## O_i in a-InGaZnO₄, at a site where it rests at charge 0 as a peroxide ion, with O bonded to Ga at 1.95 Å, In at 2.29 Å, and O bonded to Ga at 1.90 Å, Zn at 1.97 Å, Fermi level at the conduction band minimum, against ½O2
HSE results
remark: a learned potential made the glass; not checked against measurements, and a related check on crystals missed; one site in one model
energy of formation for charge state 0: 0.92 eV
energy of formation for charge state -2: -0.75 eV

## amorphous SiO₂ film surface with an areal OH density of 4.1/nm², reaction O-[C3H9Si]* + HfCpCl3 → O-Hf(C5H5)Cl2* + [C3H9Si]Cl (HfCpCl3 = trichloro(cyclopentadienyl)hafnium) at a full inhibitor layer of (dimethylamino)trimethylsilane (bound by SiMe3(NMe2) + H* → SiC3H9* + C2H7N; 2.8 per nm²), less one molecule per cell,, 1.45 nm² cell, gas at 10 Pa
transition-state theory on ωB97M-V//r²SCAN+rVV10 results
remark: not checked against measurements; one patch of a glass that a learned potential made; the slab has a lower form; with estimated vibrations
log10 k_fwd (k_fwd in s⁻¹, adsorbed reactant) at 250 °C: -3.8